Computed values

Task: estimate the r2SCAN+rVV10 result for indium tin selenide (In3SnSe6) (P21/m, monoclinic) (remark: elastically unstable).
Answer: calculated density 6.09 g/cm³